Simulation summary

r2SCAN+rVV10 gives the (001) surface of PbSnS2 in Pmc21, no. 26 a surface energy γ of 0.33 J m-2.

DFT (r2SCAN) predicts that the (001) surface of LiBa4CuO4(CO3)2 in I-42m, no. 121 has a surface energy γ of 0.78 J m-2.

DFT (r2SCAN) predicts that the (13-1) surface of BaMg11Al in C2/m, no. 12 has a surface energy γ of 0.77 J m-2.

DFT (r2SCAN) gives the (100) surface of GeSiTe3 in P21/c, no. 14 a surface energy γ of 0.04 J m-2.

DFT (r2SCAN) predicts that the (11-20) surface of Mn4Fe3Al in R-3m, no. 166 has a surface energy γ of 1.97 J m-2.

DFT (r2SCAN) predicts that the (10-17) surface of Ta3MnFe8 in R3m has a surface energy γ of 2.84 J m-2.

DFT (r2SCAN) gives the (100) surface of CaPt4Si2 in P42/mnm, no. 136 a surface energy γ of 1.31 J m-2.

r2SCAN+rVV10 gives the (100) surface of La5RuPb2 in Pbam, no. 55 a surface energy γ of 0.88 J m-2.

DFT (r2SCAN) predicts that the (101) surface of Ni3RhGe4 in Pm, no. 6 (without spin polarization) has a surface energy γ of 1.53 J m-2.

DFT (r2SCAN) predicts that the (1-10) surface of CdZn15Ge16As8P24 in P1 has a surface energy γ of 0.86 J m-2.

DFT (r2SCAN) predicts that the (113) surface of ScCu6Si2 in P4/mmm, no. 123 has a surface energy γ of 1.51 J m-2.

r2SCAN+rVV10 gives the (100) surface of SbXe8I7F56 in I4, no. 79 a surface energy γ of 0.21 J m-2.

DFT (r2SCAN) predicts that the (103) surface of Ta3W2 in I4/mmm, no. 139 has a surface energy γ of 3.18 J m-2.

DFT (r2SCAN) gives the (11-26) surface of CdGa4As4Se in R3m, no. 160 a surface energy γ of 0.71 J m-2.

r2SCAN+rVV10 gives the (001) surface of ZrS3 in P21/m, no. 11 a surface energy γ of 0.17 J m-2.

r2SCAN+rVV10 predicts that the (010) surface of Ag2In2GeSe6 in Cc has a surface energy γ of 0.46 J m-2.

DFT (r2SCAN) predicts that the (211) surface of Mo3Al2N in P4132, no. 213 has a surface energy γ of 1.95 J m-2.

r2SCAN+rVV10 gives the (102) surface of chalcopyrite BeSiAs2 a surface energy γ of 1.20 J m-2.

DFT (r2SCAN) predicts that the (321) surface of Fe11Si5 in Pm-3m, no. 221 has a surface energy γ of 2.11 J m-2.

DFT (PBEsol) predicts that the (011) surface of YSc2Mg2 in Cmcm, no. 63 has a surface energy γ of 1.17 J m-2.

r2SCAN+rVV10 gives the (130) surface of AgZnInSe3 in C2221, no. 20 a surface energy γ of 0.47 J m-2.

r2SCAN+rVV10 predicts that the (100) surface of ordered Hf0.5Ti0.5Se2 in P2/m, no. 10 has a surface energy γ of 0.17 J m-2.

DFT (r2SCAN) predicts that the (102) surface of ordered ZnTe0.5S0.5 in I-42d, no. 122 has a surface energy γ of 0.38 J m-2.

DFT (r2SCAN) gives the (111) surface of InRh2S4 in Fd-3m, no. 227 a surface energy γ of 0.63 J m-2.

DFT (r2SCAN) predicts that the (321) surface of CaMg3Zn12S16 in I-43m (remark: perhaps lowered by a distortion) has a surface energy γ of 0.70 J m-2.

r2SCAN+rVV10 predicts that the (102) surface of Co2AuTe4 in C2/m, no. 12 (without spin polarization) has a surface energy γ of 0.51 J m-2.

r2SCAN+rVV10 predicts that the (010) surface of AgGa3(NO2)4(NO3)16 in P1, no. 1 (remark: perhaps lowered by a distortion) has a surface energy γ of 0.25 J m-2.

DFT (r2SCAN) gives the (11-21) surface of Ti3Ni4Ga2 in P-3m1, no. 164 (without spin polarization) a surface energy γ of 2.12 J m-2.

DFT (r2SCAN) gives the (111) surface of TiVRe2 in Fm-3m a surface energy γ of 3.53 J m-2.

DFT (PBEsol) predicts that the (0001) surface of CaAcIn in P63/mmc, no. 194 has a surface energy γ of 0.83 J m-2.

DFT (r2SCAN) gives the (112) surface of CaPtIn2 in Cmcm, no. 63 a surface energy γ of 0.90 J m-2.

DFT (r2SCAN) predicts that the (211) surface of AsTe in Fm-3m, no. 225 has a surface energy γ of 0.27 J m-2.